tetragonal (P42/nmc) HfO2 with La on 12.5% of the cation sites and compensating vacancies on 3.12% of the O sites, clamped to the polar phase's (001) plane at +2% biaxial strain, in its own lowest orientation, one quasi-random Hf28La4O62 cell
functional: r2SCAN+rVV10
remark: the tetragonal cell is distorted, and is tetragonal only on average
average AIM (Bader) charge of La: 2.15 e
average AIM (Bader) charge of Hf: 2.72 e
average AIM (Bader) charge of O: -1.37 e

t-phase ZrO₂ (space group P42/nmc) with 12.5 cation% La and 6.25 cation% Mo, stress-free, one quasi-random Zr26La4Mo2O64 cell
functional: r2SCAN+rVV10
remark: the tetragonal cell is distorted, and is tetragonal only on average
average AIM (Bader) charge of La: 2.16 e
average AIM (Bader) charge of Zr: 2.69 e
average AIM (Bader) charge of Mo: 2.84 e
average AIM (Bader) charge of O: -1.32 e

lanthanum and tungsten co-doped Hf₀.₅Zr₀.₅O₂, antipolar orthorhombic phase (Pbca), at 6.25% and 3.12% of cation sites, respectively, stress-free, one quasi-random Zr15Hf14La2WO64 cell
functional: r2SCAN+rVV10
average AIM (Bader) charge of La: 2.15 e
average AIM (Bader) charge of Hf: 2.73 e
average AIM (Bader) charge of Zr: 2.69 e
average AIM (Bader) charge of W: 3.14 e
average AIM (Bader) charge of O: -1.34 e

La-doped polar orthorhombic ZrO₂ (Pca2₁) with La on 6.25% of cation sites and charge-compensating vacancies on 1.56% of O sites, clamped to the polar phase's (111) plane at -1% biaxial strain, in its own lowest orientation, one quasi-random Zr30La2O63 cell
functional: r2SCAN+rVV10
average AIM (Bader) charge of La: 2.14 e
average AIM (Bader) charge of Zr: 2.68 e
average AIM (Bader) charge of O: -1.34 e